Calculated properties

According to RPBE//rev-vdW-DF2, the conversion of adsorbed Cu(acac)2 and adsorbed O to adsorbed Cu(CH3C(O)CHC(CH2)O)(acac) and adsorbed OH on Cu(111) (acac: acetylacetonate) (remark: the barrier may be too low, as DFT didn't follow the whole path; a lower minimum lies just before the saddle) has a reaction barrier referenced to the separately adsorbed reactants of 0.58 eV.
According to RPBE//rev-vdW-DF2, the reaction Ru(C2H5)Cp(CO)2* + O* → Ru(cyclo[CCHCHCHCH])(C2H5)(CO)2* + OH* on Ru(10-11) (remark: a lower minimum lies just before the saddle) has a reaction barrier referenced to the separately adsorbed reactants of 1.05 eV.
According to optB88-vdW//rev-vdW-DF2, the reaction WOF4* + B* → WOF3* + BF* on the W(110) surface (remark: the same calculation in rev-vdW-DF2 missed its lab check) has a reaction barrier referenced to the separately adsorbed reactants of 0.76 eV.
According to rev-vdW-DF2, Ti(CH3)Cl3(ads) + AlCl2(ads) → Ti(CH3)Cl2(ads) + AlCl3(ads) on Al-terminated γ-TiAl(110) (remark: this method missed its lab check) has a reaction barrier referenced to the separately adsorbed reactants of 0.38 eV.